Crystal; Symmetry; Method; Formation enthalpy [eV atom⁻¹]
Mg2TeS; R3m; r2SCAN+rVV10; -1.3